formula, symmetry, method, r2SCAN gap without the coupling [eV]
C₃₀H₂₀Cd₃N₁₄S₁₂, No. 2, DFT (r2SCAN), 2.15
KAlBr4, Pnna, DFT (r2SCAN), 4.88